First-principles data

Q: What does r2SCAN give for the point defect V<sub>N</sub> (q = 0) in Ti<sub>3</sub>Ga<sub>2</sub>N (P4<sub>1</sub>32) (24-atom supercell)?
A: The mean outward relaxation of the nearest neighbours around the defect is 0.048 Å and the largest displacement of a host atom is 0.052 Å.